{"formula": "amorphous SiO2 surface with an OH density of 4.1 nm⁻²", "case": "reaction [C2H3O2]* + Ta(NMe2)5 → NMe2* + [C2H3O2]Ta(NMe2)4 (Ta(NMe2)5 = pentakis(dimethylamido)tantalum) at a full inhibitor layer of acetic acid (bound by AcOH + OH* → C2H3O2* + H2O; 3.4 per nm²), surface cell area 1.45 nm², p = 10 Pa", "xc": "transition-state theory on r2SCAN+rVV10", "remark": "not checked against measurements; from a constrained structure, not a true saddle; one patch of a glass that a learned potential made; the slab has a lower form; with estimated vibrations", "log10 of the net rate per site in s⁻¹, ignoring competing reactions (150 °C)": -22.7, "log10 of the net rate per site in s⁻¹, ignoring competing reactions (250 °C)": -19.3, "log10 of the net rate per site in s⁻¹, ignoring competing reactions (350 °C)": -17.0}